Calculated properties

r2SCAN+rVV10 predicts that the (110) facet of Ag2Bi2WO7 [Cc] has a surface energy of 0.79 J/m².
r2SCAN+rVV10 predicts that the (22-1) facet of Cs3AsTe3 [C2/c] has a surface energy of 0.30 J/m².
r2SCAN+rVV10 predicts that the (001) surface of Sr3Ag8TiNb3O13 [P4/n] has a surface energy of 0.60 J/m².
r²SCAN gives the (100) surface of NaAlSi6O(CN2)4N6 [P21] a surface energy of 1.37 J/m².
r2SCAN+rVV10 gives the (11-23) facet of CdGa4Sb4Se [R3m] a surface energy of 0.76 J/m².
r²SCAN predicts that the (10-11) facet of LiGa3N3H [P3m1] has a surface energy of 1.55 J/m².
r²SCAN predicts that the (111) surface of LiGaGeO4 [P4122] (remark: may be polar) has a surface energy of 1.48 J/m².
r²SCAN gives the (211) surface of Ba4Pd6Sb17 [I-43m] a surface energy of 0.10 J/m².
r²SCAN gives the (0001) facet of BeGa2O4 [R-3] a surface energy of 1.33 J/m².
r2SCAN+rVV10 predicts that the (001) facet of Sr2Ag4Nb3O10 [Cmmm] has a surface energy of 1.20 J/m².
r2SCAN+rVV10 gives the (0001) facet of KNbSe2 [P6_3/mmc] a surface energy of 0.65 J/m².
r²SCAN predicts that the (11-20) facet of Sc2In3Al3S12 [P312] has a surface energy of 0.45 J/m².
r²SCAN gives the (101) facet of CaFeO3 [P2_1/m] a surface energy of 0.54 J/m².
r2SCAN+rVV10 predicts that the (10-11) facet of Pb4Bi3 [P6_3/m] has a surface energy of 0.49 J/m².
r²SCAN gives the (10-11) facet of GaSiPN4 [R-3] a surface energy of 2.38 J/m².
GGA-PBEsol predicts that the (10-11) facet of Sc7As4Te3 [R-3m] has a surface energy of 1.03 J/m².
r²SCAN gives the (113) surface of YRhC [P42/mmc] a surface energy of 1.73 J/m².
r2SCAN+rVV10 predicts that the (10-14) surface of TlBiS2 [R-3m] has a surface energy of 0.38 J/m².
r2SCAN+rVV10 gives the (10-1) surface of DyS2 [P21/c] a surface energy of 1.00 J/m².
GGA-PBEsol predicts that the (101) facet of MoTc2Si [P4/mmm] has a surface energy of 2.70 J/m².
r²SCAN predicts that the (211) facet of double perovskite Sr2VMoO6 has a surface energy of 1.43 J/m².
r²SCAN predicts that the (0001) facet of Tl3InSb2Te2Se4 [P-3m1] has a surface energy of 0.17 J/m².
r²SCAN predicts that the (10-11) facet of Tl2MgNiAl14F48 [R3m] (remark: may be polar) has a surface energy of 0.88 J/m².
r²SCAN gives the (0001) facet of AuZn2 [P-62m] a surface energy of 0.82 J/m².